DFT results

At the HSE06 ΔSCF on r2SCAN+rVV10 geometries level, a C atom (bonded to 3 H and C; 1.6 Å above the adsorbate-free surface's top heavy atom) of intact adsorbed acetylacetone (enol) on Al₂O₃(11̄02) (α phase, hydroxylated, terminal OH: 4.1 nm⁻², bridging OH: 4.1 nm⁻²) (0.82 nm⁻² coverage) (remark: at best metastable, as a reacted form is lower) shows a C 1s BE (vs. E_vac of the adsorbate-free surface, one-point calibration to experiment) of 290.24 eV.
At the RPBE ΔSCF on r2SCAN+rVV10 geometries level, a C atom (bonded to 3 H and Zn; one of 2 alike) of intact adsorbed ZnMe2 on 0.25 ML O(hcp)/Ru(0001)-(2×2) (0.99 nm⁻² coverage) (remark: its lab check passed, but had no case like this; at best metastable, as a reacted form is lower) shows a C 1s binding energy (referenced to the Fermi level, calibrated to one measured line) of 282.85 eV.
According to r2SCAN ΔSCF on r2SCAN+rVV10 geometries, a surface C atom (bonded to 3 H, and to N of the adsorbate; 0.5 Å above the adsorbate-free surface's top heavy atom) beside reacted NO (turned into CH3NO (with CH3 from the slab, on Si)) on a-SiO₂ with CH₃ bonded to surface Si at 4.1 groups/nm² (0.69 nm⁻² coverage) (remark: its lab check passed, but had no case like this; one small patch, and a learned potential made the glass; other products may be lower) has a C 1s BE (vs. E_vac of the adsorbate-free surface, one-point calibration to experiment) of 291.06 eV.
At the HSE06 ΔSCF on r2SCAN+rVV10 geometries level, a C atom (in C4H10AlO; bonded to 3 H and Al) of the adsorbed product of the step O-H* + AlMe2(OiPr) → O-AlMe(OiPr)* + CH4 on a-HfO₂ functionalized with OH at 6.7 groups/nm² (0.84 nm⁻² coverage) (remark: its lab check passed, but had no case like this; one small patch, and a learned potential made the glass; the product may have lower forms) shows a C 1s BE (vs. E_vac of the adsorbate-free surface, one-point calibration to experiment) of 288.24 eV.
According to HSE06 ΔSCF on r2SCAN+rVV10 geometries, a C atom (in C2H6Al; bonded to 3 H and Al; one of 2 alike) of the adsorbed product of the step S-H* + AlMe3 → S-AlMe2* + CH4 on Ge(100)-(2×1) slab with one SH at the same end of every dimer in a row and one H at the opposite end (0.78 nm⁻² coverage) (remark: its lab check passed, but had no case like this; the product may have lower forms) has a C 1s BE (vs. E_vac of the adsorbate-free surface, one-point calibration to experiment) of 288.13 eV.
According to HSE06 ΔSCF on r2SCAN+rVV10 geometries, a C atom (bonded to H and 2 C) of intact adsorbed acetylacetone (enol) on clean (111)-oriented Cu₂O surface (0.81 nm⁻² coverage) (remark: its lab check passed, but had no case like this; another termination may be more stable; the surface is metastable, as it has a lower form; includes a rearrangement of the slab; less sure, as electrons probably drifted into a level that the hole pulls down) has a C 1s BE (vs. E_vac of the adsorbate-free surface, one-point calibration to experiment) of 290.29 eV.
At the r2SCAN ΔSCF on r2SCAN+rVV10 geometries level, a C atom (bonded to H and 2 C; one of 2 alike) of intact adsorbed pyridine on bare Si(111), with adatoms and rest atoms (2×2) (coverage 0.65 per nm²) (remark: the real surface's full reconstruction is left out) shows a C 1s BE (vs. E_vac of the adsorbate-free surface, one-point calibration to experiment) of 288.86 eV.